Computed values

Crystal & Space group & System & Theory & Remark & Result \\
\hline
Ge$_2$SnTe$_3$(010) surface & No. 8 & 8.6-Å-thick slab & DFT-LDA & doubtful: it includes the strain energy of another functional's geometry & γ$_{surf}$ 0.41 J m-2 \\
ordered Sn$_{0.125}$Si$_{0.375}$Ge$_{0.5}$ & No. 8 & Al at the Si position (site 1 of 3), sublattice concentration 1/12 & r²SCAN & - & a-axis lattice constant 15.02 Å; lattice constant b 4.003 Å; length of lattice vector c 6.945 Å; average nearest-neighbor distance at the 4-coordinate dopant site 2.486 Å; relative change in volume per atom 0.517 % \\
InLiTe$_2$ & No. 156 & neutral In-on-Li antisite defect, 36-site supercell & DFT-LDA & - & calculated gap between the highest occupied and lowest unoccupied levels 0.000 eV \\
AlCaLaO$_4$(100) surface & No. 107 & 5.6-Å-thick slab & GGA-PBEsol & - & calculated band gap 2.18 eV \\